RbGd2AsS2 [P-3m1] / DFT (PBE) / D$_{calc}$: 5.41 g/cm³ / decomposition energy ΔE$_{d}$ (compound minus competing phases): 4 meV atom⁻¹ / atomization energy per atom: 4.63 eV per atom